| crystal | space group | case | functional | density of states within about 0.4 eV of the Fermi level [states/eV per atom] |
|---|---|---|---|---|
| TaMoS3Se | P3m1 | neutral tantalum-site vacancy (VTa), supercell size: 24 atoms | rev-vdW-DF2 | 0.325 |
| LiAlSi | P4/nmm | cadmium substitutional on aluminum (CdAl), Cd doping level: 25% | RPBE+D3 | 0.213 |